Task: estimate the r²SCAN+rVV10 result for wurtzite AlN with 12.5% Ga and 12.5% La on the cation sublattice (relaxed lattice parameters and positions (zero stress), one Al36Ga6La6N48 SQS, no configurational averaging).
Answer: effective coordination of Al atoms 4.0, mean Al bond length 1.909 Å, effective coordination of La atoms 3.9, mean La bond length 2.313 Å, effective coordination of Ga atoms 3.9 and mean Ga bond length 1.975 Å